| compound | symmetry | system | method | result |
|---|---|---|---|---|
| rhombohedral Mo$_2$OP$_2$ | R$\bar{3}$m, rhombohedral | (0001) facet, 12.4 Å thick film | LDA | γ$_{surf}$ 1.09 J/m^2 |
| rhombohedral chromium tribromide | - | nanosheet, layer number N = 1 | LDA (VWN) | highest spin magnetic moment among all atomic sites 2.810 Bohr magnetons |